First-principles data

Formula; Symmetry; Theory; Remark; Enthalpy of mixing ΔH_mix from the P6̄m2 end members MgZr₆Sn and MgSc₆Sn [meV/atom]
MgZr3Sc3Sn; Pm; rSCAN; doubtful: it includes the strain energy of another functional's geometry; 31.35